Calculated properties

## hexagonal TiFeP (#189)
r2SCAN results
plasma energy: 1.85 eV
vF,rms: 1.91 ×10⁵ m/s
ρ0 × λ: 29.8 ×10⁻¹⁶ Ω m²
lowest plasma frequency ωp: 1.24 eV
maximum plasma frequency: 2.69 eV
resistivity × MFP along the best axis: 15.5 ×10⁻¹⁶ Ω m²

## monoclinic Li3Mg2BrO6 (#12)
r2SCAN results
electron density-of-states effective mass: 1.8 m_0
Nc at 300 K: 6e+19 cm^-3
CB1–CB2 separation: 0.44 eV
hole effective mass mp*: 2.0 m_0
mdh*: 4.6 m_0
effective valence band density of states (300 K): 2.5e+20 cm^-3

## triclinic Ni5Cu2Zn4 (#2)
r2SCAN results
magnetic moment: 0.0 μ_B/atom

## rhombohedral In2AsSe (#166)
r2SCAN results
band center ε_4p − EF of occupied As states: -3.13 eV
n(Se 4p) per atom summed over filled states: 4.5
band center ε_4p − EF of occupied Se states: -3.59 eV